Computed values

Calculations on the Σ3 (55-4)/(-1-18)[1-10] asymmetric tilt grain boundary in fcc Cu with DFT-r2SCAN yield a radius of the largest sphere that contains no nucleus of 1.92 Å.
With r2SCAN+rVV10, we obtain for one Zr atom on free-standing monolayer h-BN with a six-atom hole (one ring) (remark: this method missed its lab check) a binding strength at the deepest site, measured from the isolated atom (positive if bound) of 8.10 eV, an adsorption energy at the most stable site relative to bulk Zr, negative if more stable than the bulk of -2.14 eV and a most favourable site energy, adatom on the perfect sheet taken as zero of -7.08 eV.
Calculations on aqueous-phase [In(C4H5NO4)(H2O)4]+ (capped trigonal prismatic, singlet, ligand bound by 1 amine N and 2 carboxyl O; ligand, in any protonation state: iminodiacetate) with ωB97M-V/SMD//B3LYP-D4 with no outer waters yield an In partial atomic charge (IAO) of 1.58 e, an intrinsic atomic orbital charge on the iminodiacetate ligand of -1.24 e, an IAO charge per coordinated H2O (avg.) of 0.16 e and a net atomic charge of the most positive H from IAO population analysis of 0.438 e.
Calculations on TiI4 adsorbed on hydroxylated monoclinic ZrO2(-111), with 4.5 bridging OH per nm² (coverage 0.75 per nm², intact) with r2SCAN+rVV10 (remark: a bond of the surface opens) yield a surface deformation energy of 2.38 eV, an adsorbate deformation energy of 2.39 eV, an interaction energy between the deformed adsorbate and the deformed surface of -7.39 eV, an Ec^nl contribution to E_ads of -0.75 eV, a change in zero-point vibrational energy on adsorption of 0.02 eV and a highest harmonic vibrational frequency of the adsorbate of 346 cm^-1.
With ωB97X-D3(BJ), we obtain for gaseous HfH2Cl2 (name: dichlorodihydridohafnium) a Hf–H distance (center to ligand) of 1.836 Å, a Hf–Cl distance (center to ligand) of 2.319 Å, a Cl–Hf–Cl angle of 116 deg, a Cl–Hf–H angle of 108 deg and a H–Hf–H angle of 108 deg.
With transition-state theory with Eckart tunneling on r2SCAN-D4//ωB97X-D3(BJ), we obtain for the homogeneous gas reaction in which Si(OCH3)4 and AlH3 swap ligands to yield SiH(OCH3)3 and AlH2(CH3O) (remark: not checked against measurements; overstated, as the saddle lies below the reactants) a base-10 logarithm of the limiting high-pressure rate constant k∞ in cm³ molecule⁻¹ s⁻¹ at 100 °C of -9.6, a base-10 logarithm of the limiting high-pressure rate constant k∞ in cm³ molecule⁻¹ s⁻¹ at 200 °C of -10.2, a base-10 logarithm of the limiting high-pressure rate constant k∞ in cm³ molecule⁻¹ s⁻¹ at 300 °C of -10.7 and a base-10 logarithm of the limiting high-pressure rate constant k∞ in cm³ molecule⁻¹ s⁻¹ at 400 °C of -11.0.
With RPBE, we obtain for the Rh vacancy in cubic rhodium aluminide in Pm-3m, no. 221 (remark: the same calculation in r2SCAN missed its lab check on diffusion in compounds) an Em of 3.16 eV and an activation enthalpy of diffusion, ΔHf + ΔHm, at stoichiometry and 300 °C of 3.92 eV.
Calculations on an O atom (bonded to 1 In, 1 Ga and 3 Zn; 2.63 Å from the defect) at interstitial H (charge -1; as H on metal; nearest metals Zn at 1.7 Å, Zn at 1.8 Å, In at 2.2 Å, Zn at 2.5 Å and In at 3.2 Å) in amorphous InGaZnO4 with LAK on r2SCAN geometries (remark: such values missed their lab check; a learned potential made the glass; usually not the lowest form at this charge) yield a NQCC C_Q for ¹⁷O of -2.38 MHz.
With rev-vdW-DF2, we obtain for an ordered monolayer of the alkyne C8H6 (Si-H* + R-C≡CH → Si-CH=CHR*, R = phenyl) on Si(111), with one H on each top Si atom (remark: not checked against measurements; a small difference, which magnifies errors) a reaction energy ΔEr per molecule inserted into the monolayer (from 3.13 to 3.91 molecules/nm², negative if downhill) of -2.9 eV and a reaction energy ΔEr per molecule inserted into the monolayer (from 3.91 to 5.21 molecules/nm², negative if downhill) of -1.8 eV.
Calculations on HfCl4 adsorbed on β-Si3N4(0001) slab carrying 6.0 OH and 6.0 NH surface groups per nm² (slab cell with a surface area of 1.50 nm²) with transition-state theory on rev-vdW-DF2//r2SCAN+rVV10 (remark: not checked against measurements; includes a surface proton's move; the slab has a lower form) yield an activation energy of non-dissociative desorption at 250 °C (Arrhenius) of 1.14 eV, a log10 of the molecular desorption rate constant in s⁻¹ at 150 °C of 3.7, a log10 of the molecular desorption rate constant in s⁻¹ at 250 °C of 6.3, a log10 of the molecular desorption rate constant in s⁻¹ at 350 °C of 8.0 and a log10 of the molecular desorption rate constant in s⁻¹ at 450 °C of 9.3.
Calculations on gaseous MoOClI (name: chloroiodooxomolybdenum) with CCSD(T)//ωB97X-D3(BJ) (remark: not checked against measurements) yield a vertical IE of 8.93 eV, an adiabatic ionisation energy of 8.83 eV and an electron affinity E(optimized neutral) − E(optimized anion) of 2.26 eV.
Calculations on the process SiOClBr(g) + e⁻ → SiOCl(g) + Br⁺(g) + 2e⁻ with CCSD(T)//ωB97X-D3(BJ) (remark: not checked against measurements) yield a thermochemical threshold Eth(0 K) of 15.26 eV.
Calculations on gaseous RhH(acac)(cod)Cl (acac: acetylacetonate, cod: 1,5-cyclooctadiene) with ωB97X-D3(BJ) (remark: a species has a lower, rearranged form) yield a dipole moment of 5.66 D.
Calculations on the gas-phase dissociation Me-amd → CH3NCNCH3 + CH3 (parent molecule: the neutral radical of the N,N'-dimethylacetamidinato ligand) with CCSD(T)//ωB97X-D3(BJ) (remark: not checked against measurements) yield a dissociation energy at 0 K of 1.11 eV.
With RPBE + harmonic transition-state theory on rescaled r2SCAN geometries and vibrations, we obtain for interstitial B diffusion in cubic cobalt aluminide in Pm-3m, no. 221 (exposed to B2H6 and H2 at 1 bar each, extrapolated from infinite dilution, ignoring compound formation) (remark: not checked against measurements; run without spin, though r2SCAN would give the crystal moments) a log10 P (permeability in atoms/m/s, T = 100 °C) of -20.8, a log10 P (permeability in atoms/m/s, T = 400 °C) of 0.8 and a log10 P (permeability in atoms/m/s, T = 800 °C) of 10.9.
With transition-state theory on HSE06-D3(BJ)//r2SCAN+rVV10, we obtain for the reaction SbH3(g) → SbH2* + H* (dissociative adsorption) at the two atoms of one dimer (bare Ge and bare Ge) on clean Si(001)-(2×1) (lateral cell area of 2.36 nm²) (remark: r2SCAN+rVV10 missed its lab check on barriers; a barrierless path may exist) a log10 r (r in s⁻¹ per free site), from the gas phase at 1 Torr and 600 °C of 4.4, a log10 r (r in s⁻¹ per free site), from the gas phase at 1 Torr and 800 °C of 4.1, a log10 r (r in s⁻¹ per free site), from the gas phase at 1 Torr and 1000 °C of 3.9, a log10[k(400 °C)/s⁻¹], starting from the adsorbed state of 7.3, a log10[k(600 °C)/s⁻¹], starting from the adsorbed state of 8.5 and a log10[k(800 °C)/s⁻¹], starting from the adsorbed state of 9.2.
With HISS, we obtain for an O vacancy with added H and F near the interface of amorphous Al2O3 on amorphous InGaZnO4 (0.2 Å into the amorphous InGaZnO4 from interface 1) (remark: one site in one model; not checked against measurements) a binding energy (positive if bound) relative to a free H atom and a free F atom (Fermi level at the CBM of amorphous InGaZnO4) of 7.56 eV.
Calculations on the reaction [C4H7O2]* + MoCl5 → Cl* + [C4H7O2]MoCl4* at a full inhibitor layer of butanoic acid (bound by nPrCOOH + OH* → C4H7O2* + H2O; 4.5 per nm²), less one molecule per cell, on amorphous Al2O3 with 7.2 OH per nm² (1.11 nm² cell) with HSE06-D3(BJ)//r2SCAN+rVV10 (remark: not checked against measurements; one patch of a glass that a learned potential made; the reference layer relaxed to a lower form; the slab has a lower form) yield a final-state energy with products adsorbed, relative to reactants at infinite separation of 0.04 eV.
With r2SCAN + SOC, we obtain for cubic Laves phase Al2Lu (structure optimized with r2SCAN) a vF (Fermi-surface average) of 5.40 ×10⁵ m/s.
With rev-vdW-DF2, we obtain for the reaction MoCp(CO)2(NO)* + H* → Mo(CO)2(NO)* + CpH* on Mo(110) (remark: this method missed its lab check; only an estimate, as no saddle converged) an energy barrier measured from the isolated adsorbed reactants of 3.36 eV.
With rev-vdW-DF2, we obtain for the elementary step cyclo[C(CH)CHCHCHCH]* → cyclo[C(C)CHCHCHCH]* + H* on the Ir(211) surface (remark: this method missed its lab check) a forward activation barrier from the adsorbed reactant of 0.39 eV.
With ωB97M-V//ωB97X-D3(BJ), we obtain for the gas-phase dissociation GeHMe2Cl⁺ → GeMe2Cl⁺ + H (remark: not checked against measurements) a dissociation energy at 0 K of 0.57 eV.
Calculations on the Hf vacancy in tetragonal hafnium silicate in I41/amd, no. 141 (charge +2, spin 1, about C2 symmetry, nucleus: Si with 4 O at 1.62 to 1.63 Å, 3.38 Å from the atom with the most spin) with DFT-HSE06 (remark: the state is in doubt; the isotropic part lacks core polarization) yield a ²⁹Si A-tensor principal component of least magnitude of 1.08 MHz, a middle principal silicon-29 HFC value by magnitude of 1.91 MHz and a largest-magnitude principal value of the ²⁹Si hyperfine tensor of 2.01 MHz.
With ωB97M-V with measured sublimation enthalpies, we obtain for the reaction Rh(CH2CHCH2)(CO)2(g) → Rh(s) + 1/2 CH3CHCH2(g) + 1/2 CH2CCH2(g) + 2 CO(g) (remark: this method missed its lab check) an enthalpy of reaction at 298 K of 0.41 eV.